formula; symmetry; case; theory; remark; result; experiment
Sb2SSeI2; #6; ultrathin sheet, 1 layer; HSE06+BSE; -; "E_b (lowest direct exciton) 0.682 eV; lowest optically allowed excitonic transition energy 1.683 eV"; -
beta-Nb2C; P-31m; (11-20) surface, 10.8 Å film; GGA-PBEsol; -; surface energy σ 3.52 J/m^2; -
SnGe2Si3N8; #166; As_N defect (next to 1 Ge and 3 Si), 1 in 16; GGA-PBEsol; -; ΔE_sub 4.17 eV; -
MgFeIr2; #225; V_Fe⁰ defect, 32-atom cell, from the pure elements; AM05; doubtful: it includes the strain energy of another functional's geometry; defect formation energy 3.20 eV; -
(110) Ta5W3 surface; #123; 11.4 Å film; HSE; -; vacuum work function 4.95 eV; -
Pd2Si; Fm-3m; (110) surface, 12.0 Å film; GGA-PBEsol; -; theoretical E_gap 0.00 eV; bulk Pd2Si (P-62m): band gap 0 eV (a metal, no gap)
LaZnRhGe2; #119; -; optB88-vdW; doubtful: it includes the strain energy of another functional's geometry; heat of formation -0.60 eV/atom; -
Sc2IrAg; #123; -; LDA; -; near-Fermi-level density of states (DOS, window half-width ≈ 0.4 eV) 0.650 states/eV per atom; -